Task: estimate the SevenNet-0+D3(BJ) (machine-learned potential) result for ZrTiO4 (Cmmm) (-1.6% biaxial strain in the (100) plane).
Answer: volume per atom 11.6 A^3/atom